Computed values

1. Co-Ag-Ru compound Co4AgRu5 in P4/mmm, on the lattice of Co4AgAl5: rev-vdW-DF2 calculated energy band gap 0.0 eV
2. Ga2AlB2As5 in P1: MS1 (remark: doubtful: it includes the strain energy of another functional's geometry) heat of formation -0.2 eV per atom
3. GaTaO4 in C2/m: PET-OMat-S (machine-learned potential) Hill-averaged shear modulus GH 63.13 GPa, modulus of elasticity (Hill average) 168.8 GPa, Poisson's ratio (Voigt–Reuss–Hill average) 0.337, polycrystalline longitudinal elastic wave velocity vl 6.166 km/s, vt (polycrystal) 3.057 km/s, elastic Debye temperature θD 435.6 K
4. In7NP6 in I-4m2: PET-MAD-S 1.6+D3(BJ) (machine-learned potential) elastic stiffness c44 45.01 GPa, Poisson's ratio (Voigt–Reuss–Hill average) 0.305, HV (empirical estimate) 5.051 GPa, polycrystalline longitudinal elastic wave velocity vl 4.866 km/s, vt (polycrystal) 2.578 km/s, elastic Debye temperature θD 298.9 K
5. Ti-Pd compound Ti5Pd in P4/mmm, +1.6% uniaxial strain along [001], other dimensions held: DFT (PBEsol) calculated energy band gap 0.0 eV
6. Pt-Al compound Pt2Al in P6_3/mmc: HSE06 hybrid DFT lowest Γ-point phonon frequency excluding acoustic modes (imaginary reported as negative) 63.34 cm^-1
7. CCu3S4 in I-42m, -1% uniaxial strain along [001]: r2SCAN+D3(BJ)-ATM calculated energy band gap 0.0 eV
8. Bi2S2Se in R3m: rev-vdW-DF2 lowest Γ-point phonon frequency excluding acoustic modes (imaginary reported as negative) 40.41 cm^-1
9. Mn-Fe-Pd compound Mn2Fe5Pd in Imm2: DFT (PBEsol) (remark: not the ground state) cell length a 2.491 Å, b-axis length 15.96 Å, unit cell dimension c 4.329 Å, volumetric mass density 9.567 g/cm3, average distance from each atom to its closest neighbor 2.382 Å
10. Ta-Rh-Sn compound Ta4RhSn in I422: MACE-MPA-0 (machine-learned potential) lowest Γ-point phonon frequency excluding acoustic modes (imaginary reported as negative) 36.76 cm^-1
11. GePtS2Te2 in P-3m1, on the lattice of GeSnS2Te2: r2SCAN meta-GGA mean density of states in a window of roughly ±0.2 eV centred on EF 0.296 states/eV per atom
12. AsAuF6 in Fm-3m: vdW-DF3-opt1 atomic volume 18 Å³ per atom